## pristine (0001) facet of α-phase Al2O3, surface Al atom (bonded to 3 O, and to Br of the adsorbate; 0.4 Å above the adsorbate-free surface's top heavy atom; one of 3 alike) beside intact adsorbed TiBr4, adsorption density 0.73 nm⁻²
r2SCAN on r2SCAN+rVV10 geometries results
remark: partly dissociated, with a bond stretched by over 18%
ground-state Bader charge of Al: 2.45 e
Bader atomic charge q(Al) in the core-hole final state, hole charge counted: 2.79 e
full span of initial-state Al 2p3/2 XPS shifts within the set of like atoms (highest − lowest): 0.10 eV

## uncovered (0001) face of ruthenium, Al atom (bonded to C and 2 Cl, and to 3 Ru of the surface) of intact adsorbed AlMeCl2, adsorption density 0.99 nm⁻²
r2SCAN on r2SCAN+rVV10 geometries results
remark: at best metastable, as a reacted form is lower
ground-state Bader charge of Al: 2.14 e
Bader atomic charge q(Al) in the core-hole final state, hole charge counted: 1.58 e
gain in QTAIM electron population of the adsorbate due to the core hole (exaggerates the charge transfer): 1.27

## Mo3Si (Pm-3n), Al migration by the vacancy mechanism, on Mo's site, paired with a vacancy of Mo
r2SCAN results
Bader charge on Al in the most stable configuration: 1.66 e
m_Al, lowest-energy state: 0 μ_B
relaxation volume in the lowest-energy state: -5.6 Å^3
shortest Al-Si distance in the lowest-energy state: 2.63 angstrom
shortest Al-Mo distance in the lowest-energy state: 2.67 angstrom

## hydroxylated wurtzite ZnO(0001), with 5.6 bridging OH per nm², Al atom (in C4H10AlO; bonded to O and C, and to 2 O of the surface) of the adsorbed product of the step O-H* + AlMe2(OiPr) → O-AlMe(OiPr)* + CH4, coverage 0.92 per nm²
r2SCAN on r2SCAN+rVV10 geometries results
remark: the slab has an unscreened polarization field; the product may have lower forms
ground-state Bader charge of Al: 2.42 e
Bader atomic charge q(Al) in the core-hole final state, hole charge counted: 2.75 e
gain in QTAIM electron population of the adsorbate due to the core hole (exaggerates the charge transfer): 0.33

## wurtzite AlN (P63mc), B on Al's site next to Si on Al's site, charge -1
r2SCAN results
q_Bader(Al) for one atom 4.1 Å from the defect center: 2.38 e
q_Bader(N) for one atom 4.2 Å from the defect center: -2.40 e
q_Bader(N) for one atom 4.7 Å from the defect center: -2.40 e
q_Bader(N) for one atom 4.8 Å from the defect center: -2.41 e

## hydroxylated α-quartz SiO2(0001) (9.7 geminal OH/nm²), Al atom (in C2H6Al; bonded to 2 C, and to 2 O of the surface) of the adsorbed product of the step O-H* + AlMe3 → O-AlMe2* + CH4, adsorption density 0.70 nm⁻²
r2SCAN on r2SCAN+rVV10 geometries results
remark: the product may have lower forms
ground-state Bader charge of Al: 2.37 e
Bader atomic charge q(Al) in the core-hole final state, hole charge counted: 2.58 e
gain in QTAIM electron population of the adsorbate due to the core hole (exaggerates the charge transfer): 0.22

## uncovered (111) face of silver, Al atom (in C2H6Al; bonded to 2 C, and to 3 Ag of the surface) of the adsorbed product of the step AlMe3 → AlMe2* + Me*, adsorption density 0.87 nm⁻²
r2SCAN on r2SCAN+rVV10 geometries results
remark: the product may have lower forms
ground-state Bader charge of Al: 1.93 e
Bader atomic charge q(Al) in the core-hole final state, hole charge counted: 1.33 e
gain in QTAIM electron population of the adsorbate due to the core hole (exaggerates the charge transfer): 1.29

## uncovered (111) face of aluminum, surface Al atom (bonded to 9 Al, and to O and N of the adsorbate; 0.2 Å above the adsorbate-free surface's top heavy atom) beside intact adsorbed NO, adsorption density 0.91 nm⁻²
r2SCAN on r2SCAN+rVV10 geometries results
remark: at best metastable, as a reacted form is lower
ground-state Bader charge of Al: 1.09 e
Bader atomic charge q(Al) in the core-hole final state, hole charge counted: 0.03 e

## W(110), with half a layer of O in threefold hollows (2×1), Al atom (in C2H6Al; bonded to 2 C, and to 2 O of the surface) of the adsorbed product of the step AlMe3 → AlMe2* + Me*, coverage 0.88 per nm²
r2SCAN on r2SCAN+rVV10 geometries results
remark: the product may have lower forms
ground-state Bader charge of Al: 2.34 e
Bader atomic charge q(Al) in the core-hole final state, hole charge counted: 2.52 e
gain in QTAIM electron population of the adsorbate due to the core hole (exaggerates the charge transfer): 0.37

## cubic Sc2O3 (Ia-3), Al on Sc's site next to F on O's site, charge -1, on the Sc site with 6 O at 2.12 Å, atom: Al with 5 O at 1.87 to 1.97 Å and 1 F at 1.94 Å, part of the defect
r2SCAN results
ground-state Bader charge of Al: 2.52 e

## clean NiAl(110), surface Al atom (bonded to 6 Ni and 4 Al, and to Mg of the adsorbate; 0.1 Å below the adsorbate-free surface's top heavy atom) beside adsorbed MgCp2 (with a ligand detached from its metal), adsorption density 1.08 nm⁻²
r2SCAN on r2SCAN+rVV10 geometries results
remark: partly dissociated, with a bond stretched by over 18%
ground-state Bader charge of Al: 1.50 e
Bader atomic charge q(Al) in the core-hole final state, hole charge counted: -0.20 e